At the PET-MAD-S 1.6 (machine-learned potential) level, Mg2ZnAl2 (P2/m) (remark: doubtful) shows a minimum optical phonon frequency ω_min at the Γ point (imaginary modes negative) of 68.89 cm-1.